transition-state theory on r2SCAN+rVV10 predicts that the reaction Ru(tmm)(CO)3 → Ru(tmm)(CO)2* + CO (Ru(tmm)(CO)3 = tricarbonyl(trimethylenemethane)ruthenium) at a full inhibitor layer of methanesulfonic acid (bound by MeSO3H + OH* → CH3SO3* + H2O; 3.4 per nm²) on a-SiO2 slab with 4.1 surface OH per nm² (1.45 nm² supercell, gas pressure 10 Pa) (remark: not checked against measurements; from a constrained structure, not a true saddle; one patch of a glass that a learned potential made; the constraint may raise the top; the slab has a lower form; with estimated vibrations) has a log10 of the first-order pre-exponential factor for reaction of the adsorbed species in s⁻¹ at 250 °C of 11.9 and a log10 of the rate constant from the adsorbed state in s⁻¹ at 250 °C of -18.9.
transition-state theory on r2SCAN+rVV10 predicts that the reaction [C2H5O]* + HfCp(NMe2)3 → NMe2* + [C2H5O]Hf(C5H5)(NMe2)2 (HfCp(NMe2)3 = (cyclopentadienyl)tris(dimethylamido)hafnium) at a full inhibitor layer of ethanol (bound by EtOH → C2H5O* + ½ H2; 6.7 per nm²) on pristine W(110) (1.48 nm² supercell, gas pressure 10 Pa) (remark: not checked against measurements; an inhibitor lifts off the surface, over an unknown barrier; from a constrained structure, not a true saddle; with estimated vibrations) has a log10 of the first-order pre-exponential factor for reaction of the adsorbed species in s⁻¹ at 250 °C of 8.2 and a log10 of the rate constant from the adsorbed state in s⁻¹ at 250 °C of -35.4.
transition-state theory on r2SCAN+rVV10 gives the reaction Ru(EtCp)2 → Ru(EtCp)* + EtCp* (Ru(EtCp)2 = bis(ethylcyclopentadienyl)ruthenium) at a full inhibitor layer of acetic acid (bound by AcOH → C2H3O* + O* + ½ H2; 3.9 per nm²) on bare Mo(110) (1.54 nm² cell, gas at 10 Pa) (remark: not checked against measurements; from a constrained structure, not a true saddle; the top may be a constrained point on the way into the layer; with estimated vibrations) a log10 of the first-order pre-exponential factor for reaction of the adsorbed species in s⁻¹ at 250 °C of 12.9 and a log10 of the rate constant from the adsorbed state in s⁻¹ at 250 °C of -9.9.
transition-state theory on r2SCAN+rVV10 predicts that the reaction O-H* + Ru(EtCp)(dmpd) → O-Ru(dmpd)* + EtCpH (Ru(EtCp)(dmpd) = (2,4-dimethylpentadienyl)(ethylcyclopentadienyl)ruthenium) on amorphous Al2O3 with 7.2 OH per nm² (1.11 nm² cell, gas at 10 Pa) (remark: this method missed its lab check on sticking probabilities; crowded by its periodic images; one patch of a glass that a learned potential made; the slab has a lower form; with estimated vibrations) has a log10 of the first-order pre-exponential factor for reaction of the adsorbed species in s⁻¹ at 250 °C of 11.7 and a log10 of the rate constant from the adsorbed state in s⁻¹ at 250 °C of -4.4.
transition-state theory on r2SCAN+rVV10 predicts that the reaction N-H* + Ru(EtCp)(dmpd) → N-Ru(dmpd)* + EtCpH (Ru(EtCp)(dmpd) = (2,4-dimethylpentadienyl)(ethylcyclopentadienyl)ruthenium) at a full inhibitor layer of acetylacetone (enol) (bound by Hacac + NH2* → C5H7O2* + NH3; 3.4 per nm²), less one molecule per cell, on amorphous Si3N4 with surface densities of 4.3 NH2 and 4.3 NH per nm² (1.16 nm² supercell, gas pressure 10 Pa) (remark: not checked against measurements; a spectator ligand has slipped on or left its metal; crowded by its periodic images; its edge-sharing tetrahedra may be unusually reactive; one patch of a glass that a learned potential made; the slab has a lower form; with estimated vibrations) has a log10 of the first-order pre-exponential factor for reaction of the adsorbed species in s⁻¹ at 250 °C of 12.4 and a log10 of the rate constant from the adsorbed state in s⁻¹ at 250 °C of -20.6.
transition-state theory on r2SCAN+rVV10 predicts that the reaction HfCp(NMe2)3 → Hf(C5H5)(NMe2)2* + NMe2* (HfCp(NMe2)3 = (cyclopentadienyl)tris(dimethylamido)hafnium) at a full inhibitor layer of HCOOH (bound by HCOOH → CHO2* + ½ H2; 7.6 per nm²) on bare Ru(0001) (1.57 nm² cell, gas at 10 Pa) (remark: not checked against measurements; a structure isn't fully relaxed; from a constrained structure, not a true saddle; the inhibitors move aside, over an unknown barrier; with estimated vibrations) has a log10 of the first-order pre-exponential factor for reaction of the adsorbed species in s⁻¹ at 250 °C of 8.4 and a log10 of the rate constant from the adsorbed state in s⁻¹ at 250 °C of -40.2.
transition-state theory on r2SCAN+rVV10 gives the reaction O-[C3H9Si]* + MoCl5 → O-MoCl4* + [C3H9Si]Cl at a full inhibitor layer of (dimethylamino)trimethylsilane (bound by SiMe3(NMe2) + H* → SiC3H9* + C2H7N; 2.5 per nm²) on amorphous HfO2 with 6.7 OH per nm² (1.19 nm² cell, gas at 10 Pa) (remark: not checked against measurements; an unconfirmed saddle; one patch of a glass that a learned potential made; other bonds change too; with estimated vibrations) a log10 of the first-order pre-exponential factor for reaction of the adsorbed species in s⁻¹ at 400 °C of 10.7 and a log10 of the rate constant from the adsorbed state in s⁻¹ at 400 °C of 0.0.
transition-state theory on r2SCAN+rVV10 gives the reaction [C2H2N3]* + Ru(EtCp)2 → EtCp* + [C2H2N3]Ru(EtCp)* (Ru(EtCp)2 = bis(ethylcyclopentadienyl)ruthenium) at a full inhibitor layer of 1,2,4-triazole (bound by triazole → C2H2N3* + ½ H2; 5.6 per nm²) on bare TiN(100) (1.78 nm² cell, gas at 10 Pa) (remark: not checked against measurements; from a constrained structure, not a true saddle; with estimated vibrations) a log10 of the first-order pre-exponential factor for reaction of the adsorbed species in s⁻¹ at 250 °C of 13.5 and a log10 of the rate constant from the adsorbed state in s⁻¹ at 250 °C of -72.6.
transition-state theory on r2SCAN+rVV10 gives the reaction Si2Cl6 → Si(SiCl3)Cl2* + Cl* at a full inhibitor layer of butanethiol (bound by BuSH → C4H9S* + ½ H2; 6.1 per nm²), less one molecule per cell, on bare Cu(111) (1.48 nm² cell, gas at 10 Pa) (remark: not checked against measurements; with estimated vibrations) a log10 of the first-order pre-exponential factor for reaction of the adsorbed species in s⁻¹ at 400 °C of 13.0 and a log10 of the rate constant from the adsorbed state in s⁻¹ at 400 °C of 1.8.